DFT results

formula, symmetry, method, result
orthorhombic Bi4PtBa2, Amm2, DFT-r2SCAN, calculated band gap 0.00 eV
hexagonal Au5Ca, P6/mmm, DFT-PBEsol, magnetic moment 0.00 μB per atom